Calculations on RhGe2 (rhodium germanide) in I4/mcm, no. 140 with PBEsol yield a density of 8.885 g/cc, a mean distance to the closest neighbouring atom of 2.559 Å, a lattice parameter a of 5.839 Å, a lattice parameter c of 5.441 Å and a ⟨dNN⟩ (Ge site, 15-fold coordination) of 2.985 Å.